Simulation summary

Q: What does PBEsol on HSE06 geometries give for the vacancy–carbon complex (V_N–C_N) in sinoite (disilicon dinitride oxide) (charge -1, spin 1/2, about C1 symmetry, nucleus: O with 2 Si at 1.62 to 1.64 Å, 1.64 Å from the atom with the most spin)?
A: The isotropic ¹⁷O hyperfine coupling a is -29.3 MHz, the axial ¹⁷O hyperfine coupling b (A∥ = a + 2b) is -6.33 MHz, the quadrupole coupling eQVzz/h of ¹⁷O is -4.99 MHz and the net spin on the atom (in its Voronoi cell) is 0.042 electrons.

Q: What does ωB97M-V/SMD//B3LYP-D4 give for the aqueous oxidation of the Si-Si bond of Si(OH)2F-SiH3 (a cluster model of silicon) by H2O2 (3 further explicit waters, etchant at 1 mol/L, multistep oxidation) (remark: this method missed its lab check; in ωB97M-V/SMD it lies below a neighboring minimum, so is no barrier from that side)?
A: The Gibbs energy of the first transition state relative to the separated reactants (Si-O forms and H transfer, 25 °C) is 46.4 kJ/mol.

Q: What does RPBE//rev-vdW-DF2 give for TaH2 adsorbed on Si-terminated TaSi2(10-12) (remark: the same calculation in rev-vdW-DF2 missed its lab check; the surface itself rearranges)?
A: The formation energy (against Ta(s) and H2(g)) is -0.02 eV.

Task: estimate the HSE06 result for vacant O site in amorphous Ga–Zn oxide (Ga:Zn = 1:1) (162-atom sample no. 5, Fermi level at the conduction band minimum, against ½O2) (remark: a learned potential made the glass; not checked against measurements; corrected for the glass's own relaxation).
Answer: formation energy at the most stable site (charge +2) 3.35 eV and formation energy at the most stable site (charge 0) 2.94 eV

Task: estimate the ωB97X-D3(BJ) result for gaseous Ru(iPrCp)⁺ (singlet, cation of: (isopropylcyclopentadienyl)ruthenium).
Answer: zero-point energy 4.649 eV

Task: estimate the HSE06 on r2SCAN+rVV10 geometries result for a freestanding (110)-oriented tetragonal Hf0.5Zr0.5O2 (P42/nmc) thin film with a thickness of 6 cation layers (indexed on a 3.6 × 3.6 × 5.2 Å cell, Hf and Zr in alternate planes, with 1 × (O added as a peroxide) on each face per 26 Å² cell) (remark: not checked against measurements; it may have no barrier to the lower form; only metastable).
Answer: surface energy (mean of both faces, relative to the crystal and free O2 at 0 K) 1.82 J/m², energy relative to the bulk monoclinic (P21/c) phase and free O2 at 0 K 622.2 meV per cation, energy change from the bare film (per O added as a peroxide, taking up O2, negative if favorable) 0.020 eV, magnitude of the difference between its faces' vacuum levels 0.08 eV and change in ionisation energy from the bare film (from the bulk band edge, mean of both faces) -0.20 eV

Q: What does r2SCAN+rVV10 give for oxygen-deficient, lanthanum-doped ZrO2 in the polar Pca21 structure (compensating vacancies on 1.56% of O sites, dopants on 6.25% of cation sites and filling adjacent cation layers one by one along the c axis) (stress-free, Zr30La2O63 cell, uniform polarization reversal through the tetragonal structure) (remark: not checked against measurements)?
A: The switching barrier is 45.0 meV per formula unit, the energy of the reversed state relative to the start, with the dopants left in place is 38.3 meV per formula unit and the spontaneous polarization (half the charge switched along c) is 50.9 μC/cm².

Task: estimate the HSE06 on r2SCAN geometries result for a Ga atom (bonded to 4 O; 3.06 Å from the defect) at interstitial H (charge -1; as a hydroxyl; nearest metals Ga at 2.4 Å, In at 2.5 Å, In at 2.6 Å, In at 2.8 Å and Ga at 3.0 Å) in low-density amorphous InGaZnO4 (4.75 g/cm³) (remark: such values missed their lab check; a learned potential made the glass; it may ionize in a larger cell; metals trap two of the electrons, and in HSE06 such forms are almost never as stable as charge +1).
Answer: quadrupole coupling C_Q of ⁷¹Ga 17.6 MHz

Task: estimate the rev-vdW-DF2 result for the reaction CH3F* → CH3* + F* on Ru/Si-terminated CsCl-type RuSi(110) (remark: not checked against measurements).
Answer: reaction energy (each species adsorbed separately) -1.09 eV

Task: estimate the HSE06 ΔSCF on r2SCAN+rVV10 geometries result for a surface Zn atom (bonded to 3 O, and to S of the adsorbate; 1.1 Å below the adsorbate-free surface's top heavy atom) beside reacted H2S (split into SH (on Zn) and H (on O)) on hydroxylated wurtzite ZnO(0001) (5.6 bridging OH/nm²) (coverage 0.92 per nm²) (remark: its lab check passed, but had no case like this; the slab has an unscreened polarization field; the slab's own field lowers the top's lines by roughly 0.2 eV against the substrate's; its calibration, in a metal, may not carry over; other products may be lower).
Answer: core-level Zn 2p3/2 binding energy (from the vacuum level of the adsorbate-free surface, calibrated to one measured line) 1024.51 eV

Q: What does LAK + Boltzmann transport with a constant mean free path give for SnMo6Se8 (R-3) (r2SCAN structure) (remark: the same calculation in r2SCAN missed its lab check; the mean Hall coefficient's sign depends on the scattering that is assumed)?
A: The ordinary weak-field Hall coefficient at 295 K (negative if electron-like) (field along a) is 4.47 ×10⁻¹⁰ m³/C, the ordinary weak-field Hall coefficient at 295 K (negative if electron-like) (field along c) is -2.45 ×10⁻¹⁰ m³/C and the ordinary weak-field Hall coefficient at 295 K (negative if electron-like) (averaged over directions) is 2.16 ×10⁻¹⁰ m³/C.

Q: What does HISS give for normal Al-O bond near the interface of a-Al2O3 on a-InGa3Zn2O8 (0.8 Å into the amorphous Al2O3 from interface 2, total charge 0, reaction: Al-O + H2 → Al-H + H-O) (remark: one path at one site in one model; not checked against measurements)?
A: The energy of the initial state relative to the neutral site alone and H2 in the gas is 0.95 eV, the energy of the transition state relative to the neutral site alone and H2 in the gas is 1.36 eV and the energy of the final state relative to the neutral site alone and H2 in the gas is 1.14 eV.

Q: What does r²SCAN give for an O atom (bonded to 3 In and 1 Zn at 1.98 to 2.12 Å) in amorphous indium zinc oxide with an atomic In:Zn ratio of 2:1 (defect-free, quenched sample 1) (remark: such values missed their lab check; a learned potential made the glass)?
A: The quadrupole coupling C_Q of ¹⁷O is -1.54 MHz and the field-gradient asymmetry η is 0.07.

Task: estimate the r2SCAN+rVV10 result for a gain peak (mostly the N-H stretch of NH bonded to three Al) in the infrared difference spectrum (after less before, reacting groups only, field normal to the surface, 20 cm-1 line width) of the step N2H4(g) → N2H3* + H* (at two bonded surface atoms (bare Al and bare N)) on clean AlN(10-10) (1.2 nm² cell) (remark: the product may have lower forms).
Answer: harmonic wavenumber 3412 cm-1

Q: What does harmonic transition-state theory on RPBE//rev-vdW-DF2 give for the reaction CHC* → C2* + H* on Si-terminated ZrSi2(021) (axes c < a < b)?
A: The log10 of the forward rate constant in s⁻¹ (200 °C) is 0.4, the log10 of the forward rate constant in s⁻¹ (300 °C) is 2.7, the log10 of the forward rate constant in s⁻¹ (400 °C) is 4.3 and the log10 of the backward rate constant in s⁻¹ (300 °C, per site at unit coverages) is 2.2.

Q: What does transition-state theory on HSE06-D3(BJ)//r2SCAN+rVV10 give for the reaction Si-H* + SiHCl3 → Si-SiHCl2* + HCl (ligand exchange on a hydrogen-ended surface) on Si(100)-2×1 with both atoms of every dimer capped by a single H (1.18 nm² cell) (remark: not checked against measurements)?
A: The log10 of the rate constant of crossing the barrier in s⁻¹ (from the adsorbed state, 300 °C) is -3.4 and the log10 of the rate constant of crossing the barrier in s⁻¹ (from the adsorbed state, 400 °C) is -1.0.